Computed values

Compound; Symmetry; Case; Method; Remark; Result
D022 VNi3; -; +1% strain applied along the [001] axis; WC; -; "density of states N(E) averaged over approximately EF ± 0.2 eV 0.673 states/eV per atom; mean Fermi speed 2.728 10⁵ m/s"
TiSe; Pnma; -; PBE; -; density of states N(E) averaged over approximately EF ± 0.2 eV 0.537 states/eV per atom
AgIn; P3m1; +1.6% biaxial strain in the (0001) plane; r2SCAN; doubtful: the k-mesh, or the interpolation on it, may be too coarse; density of states N(E) averaged over approximately EF ± 0.2 eV 0.326 states/eV per atom
NbSnS4; C2/m; +2.4% biaxial strain in the (100) plane; PBE+D3(BJ); -; "density of states N(E) averaged over approximately EF ± 0.2 eV 0.390 states/eV per atom; strain energy 9.343 meV per atom; ⟨σ∥⟩ (tension positive) 2.985 GPa"
Co4GeSi3; Pm; -; LAK; -; "density of states N(E) averaged over approximately EF ± 0.2 eV 0.252 states/eV per atom; spin polarization near EF 4.39 %; maximum atom-resolved spin moment 0.754 μ_B"
Ge2V2Te5; P-3m1, no. 164; -; PBE; -; "density of states N(E) averaged over approximately EF ± 0.2 eV 0.826 states/eV per atom; spin polarization near EF 94.54 %; maximum atom-resolved spin moment 2.100 μ_B"
Al2B2N3Sb; Amm2, no. 38; pressurized to 8 GPa; r2SCAN+rVV10; -; density of states N(E) averaged over approximately EF ± 0.2 eV 0.154 states/eV per atom
PtPdSi2; P21/m, no. 11; -; r2SCAN+rVV10; -; density of states N(E) averaged over approximately EF ± 0.2 eV 0.221 states/eV per atom
Au2BiSn; P-6m2, no. 187; -; PBE; -; density of states N(E) averaged over approximately EF ± 0.2 eV 0.454 states/eV per atom
TiAs; P63/mmc, no. 194; +2% biaxial strain parallel to (0001); PBE; -; "density of states N(E) averaged over approximately EF ± 0.2 eV 0.511 states/eV per atom; strain energy 7.172 meV per atom; ⟨σ∥⟩ (tension positive) 3.379 GPa"
YNi2Si2; I4/mmm, no. 139; -1% strain applied along the [001] axis; PBEsol; -; "density of states N(E) averaged over approximately EF ± 0.2 eV 0.594 states/eV per atom; strain energy 0.618 meV per atom; tension-positive uniaxial stress -1.685 GPa"
Mn3GeO4; Cm; -; rev-vdW-DF2; -; "density of states N(E) averaged over approximately EF ± 0.2 eV 0.469 states/eV per atom; spin polarization near EF -6.26 %; maximum atom-resolved spin moment 4.153 μ_B"
AuCu3-type ScIn3; Pm-3m, no. 221; -; SCAN; -; "density of states N(E) averaged over approximately EF ± 0.2 eV 0.451 states/eV per atom; mean Fermi speed 6.194 10⁵ m/s"
SnGeCS; R3m; at 4 GPa; PBEsol; -; density of states N(E) averaged over approximately EF ± 0.2 eV 0.233 states/eV per atom
hcp Cu; -; -; WC; -; "density of states N(E) averaged over approximately EF ± 0.2 eV 0.334 states/eV per atom; mean Fermi speed 9.946 10⁵ m/s"
Eu2CdZn; P4/mmm; at 1 GPa; PBEsol; doubtful; "density of states N(E) averaged over approximately EF ± 0.2 eV 1.427 states/eV per atom; mean Fermi speed 2.059 10⁵ m/s; spin polarization near EF 65.69 %"